tetragonal Hf2MoSi2 in P4/mbm | DFT-r2SCAN | modulus of rigidity: 118 GPa | modulus of elasticity in tension: 292 GPa | Poisson's ratio: 0.23 | volumetric mass density: 10.2 g/cm3 | K: 182 GPa | A^U: 0.24
orthorhombic Sr3Al2As4 in Pnnm | r2SCAN+rVV10 shifted to the HSE06 gap | refractive index in the long-wavelength limit: 2.85 | ion-clamped dielectric constant: 8.12 | n at 589 nm: 3.23 | double refraction at long wavelengths: 0.084 | birefringence (λ = 589 nm): 0.274 | optical absorption edge at 1 μm⁻¹ (direct transitions only): 1.66 eV
tetragonal Ni8Ru in I4/mmm | DFT-r2SCAN | average QTAIM charge of Ni: 0.01 e | average QTAIM charge of Ru: -0.05 e
monoclinic Sr2CoSbO6 in P2_1/c | r2SCAN+U | volume per atom: 12.4 A^3/atom
orthorhombic TaNb5 in Cmmm | DFT-r2SCAN | unscreened Drude plasma energy: 8.25 eV | lowest principal unscreened plasma frequency: 7.83 eV | lowest plasmon energy: 10.37 eV | plasmonic figure of merit −ε′/ε″ at 633 nm: 0.11 | solar absorptance of an opaque sample: 31 % | visible transmittance T_vis at a film thickness of 10 nm: 25 %
trigonal BaGaTeO6 in P-31c | DFT-r2SCAN | Ba 5p electron count per atom (filled states): 5.9 | Ba 5p-band center vs. E_F (occupied states): -9.91 eV | Ga 4s electron count per atom (filled states): 0.5 | Ga 4s-band center vs. E_F (occupied states): -5.52 eV | Ga 4p electron count per atom (filled states): 0.7 | Ga 4p-band center vs. E_F (occupied states): -3.43 eV
trigonal AcCrPoO6 in P-31c | DFT-r2SCAN | calculated electronic band gap: 0.78 eV
ZrCuAs2 in P4/nmm | DFT-r2SCAN | B_0: 121 GPa
K2RuOs3O12 in C2, 99Ru Mössbauer spectrum | DFT-r2SCAN | Ru isomer shift relative to Ru metal: -0.10 mm/s | quadrupole coupling eQV_zz at the Ru site: -0.07 mm/s | ruthenium electric field gradient (V_zz): -0.90 ×10²¹ V/m² | η of the EFG at Ru: 0.96
triclinic CsKMo3O10 in P-1 | DFT-r2SCAN | cesium electric field gradient (V_zz): 2.70 ×10²¹ V/m² | η of the EFG at Cs: 0.58 | magnitude of C_Q(Cs): 0.224 MHz | highest-frequency Cs NQR line: 0.046 MHz | potassium electric field gradient (V_zz): 2.02 ×10²¹ V/m² | η of the EFG at K: 0.45
orthorhombic RhPtGa3 in Immm | DFT-r2SCAN | imaginary part of the interband dielectric function at 3 eV: 13 | imaginary part of the interband dielectric function at 5 eV: 8.7
monoclinic Ca5YbO6 in C2/m | DFT-r2SCAN | Drude plasma energy ħΩ_p: 0.78 eV | root-mean-square Fermi velocity: 1.43 ×10⁵ m/s | ρλ: 214 ×10⁻¹⁶ Ω m² | minimum plasma frequency: 0.78 eV | highest plasma frequency ω_p in any direction: 0.79 eV | product of bulk resistivity and mean free path (ρ_0λ) along the optimal axis: 208 ×10⁻¹⁶ Ω m²
hexagonal Cs2Mo3As3 in P-6m2 | r2SCAN+rVV10 | imaginary part of the interband dielectric function at 0.5 eV: 6.4 | imaginary part of the interband dielectric function at 0.75 eV: 2.4 | imaginary part of the interband dielectric function at 1 eV: 2.6 | imaginary part of the interband dielectric function at 1.25 eV: 6.6 | imaginary part of the interband dielectric function at 1.5 eV: 6.7 | imaginary part of the interband dielectric function at 2 eV: 12
rhombohedral Zr3N2 in R-3c | DFT-r2SCAN | Zr 4d electron count per atom (filled states): 2.7 | Zr 4d-band center vs. E_F (occupied states): -2.38 eV | N 2p electron count per atom (filled states): 4.1 | N 2p-band center vs. E_F (occupied states): -4.54 eV
InGa2Se4 in P-42m | r2SCAN+rVV10 | CIELAB lightness L*: 45 | CIELAB a*: -2 | CIELAB b*: -19 | C* value in CIELAB color space: 19
orthorhombic HgC4N2H4Cl2 in Imma | r2SCAN+rVV10 shifted to the HSE06 gap | refractive index in the long-wavelength limit: 1.89 | ion-clamped dielectric constant: 3.57 | n at 589 nm: 1.94 | double refraction at long wavelengths: 0.247 | birefringence (λ = 589 nm): 0.273 | constringence: 23
monoclinic Mo2O3(PO4)2 in P2_1/m | DFT-HSE06 | calculated direct gap E_g^dir: 3.15 eV | bandgap calculated with spin–orbit coupling (SOC): 3.13 eV
triclinic C9H22ClNO6 in P-1 | r2SCAN+rVV10 | first-neighbor distance r(H–O): 0.97 Å | first-neighbor distance r(H–N): 1.04 Å | first-neighbor distance r(C–H): 1.09 Å | first-neighbor distance r(H–Cl): 2.05 Å
tetragonal Ga8Al in I4/mmm | DFT-r2SCAN | ρλ figure of merit along the worst transport axis: 6.40 ×10⁻¹⁶ Ω m²
tetragonal KNpF8 in P4/nmm | DFT-HSE06 | calculated electronic band gap: 3.42 eV
triclinic Sr2TiTaO6 in P-1 | r2SCAN+U | average QTAIM charge of Sr: 1.63 e | average QTAIM charge of Ti: 2.09 e | average QTAIM charge of Ta: 2.96 e | average QTAIM charge of O: -1.38 e
monoclinic Ca2CoGe2 in C2/m | DFT-r2SCAN | Drude plasma energy ħΩ_p: 1.44 eV | root-mean-square Fermi velocity: 2.23 ×10⁵ m/s | ρλ: 57.9 ×10⁻¹⁶ Ω m² | minimum plasma frequency: 1.02 eV | highest plasma frequency ω_p in any direction: 1.68 eV | product of bulk resistivity and mean free path (ρ_0λ) along the optimal axis: 44.3 ×10⁻¹⁶ Ω m²
tetragonal Sr2La2CuTi3O12 in P4/mmm | r2SCAN+U | net magnetic moment μ: 0.00 μB per atom
orthorhombic BaSrMnSe3 in Pnma | r2SCAN+rVV10 | m_h* along c: 3.0 m₀ | m_h* (∥ a): 5.0 m₀ | b-axis hole mass m_h,b: 9.6 m₀
AgZnIn10S16 in P-4m2 | DFT-r2SCAN | first-neighbor distance r(Zn–S): 2.38 Å | first-neighbor distance r(In–S): 2.53 Å | first-neighbor distance r(Ag–S): 2.55 Å
rhombohedral Pu2SeF4 in R-3m | DFT-HSE06 | calculated electronic band gap: 2.30 eV
tetragonal Y2Pd3AuSn4 in P-4m2 | DFT-r2SCAN | unscreened Drude plasma energy: 5.13 eV | lowest principal unscreened plasma frequency: 4.90 eV | lowest plasmon energy: 13.03 eV | plasmonic figure of merit −ε′/ε″ at 633 nm: 0.33 | solar absorptance of an opaque sample: 41 % | visible transmittance T_vis at a film thickness of 10 nm: 33 %
Na3PmAc2Te6 in C2/m | r2SCAN+rVV10 | m_e* along b: 0.41 m₀ | electron effective mass m_e* at 26° from the (001) normal: 0.46 m₀ | electron effective mass m_e* at 4° to [10−1]: 0.56 m₀
rhombohedral La3Pd8Zn in R3m | DFT-r2SCAN | mean imaginary dielectric constant ε₂ due to interband transitions at wavelengths of 800 to 2500 nm: 34
tetragonal Au4InBiSb2 in I4/mmm | DFT-HSE06 | calculated electronic band gap: 0.00 eV
monoclinic Na3AmI6 in C2 | r2SCAN+rVV10 | valence-band separation E_v1 − E_v2 within the VBM spin channel: 0.00 eV
tetragonal CaNi4GeP2 in P4/mmm | DFT-r2SCAN | ρλ figure of merit along the worst transport axis: 18.8 ×10⁻¹⁶ Ω m²